Computed values

r²SCAN gives SrLa2ZnO5 (space group I4/mcm, No. 140) a bulk modulus of 113 GPa.

r2SCAN+U predicts that Fe13Ti7O30 (space group P1) has an energy of formation of -2.30 eV/atom.

Experiment gives NbNi3 (δ) a formation enthalpy of -130 kJ/mol. r²SCAN gives NbNi3 (space group P21/m) an energy of formation of -0.28 eV/atom.

r²SCAN predicts that Ti2WC3 (space group P6_3/mmc, No. 194) (no spin) has a volume of 10.4 Å³/atom.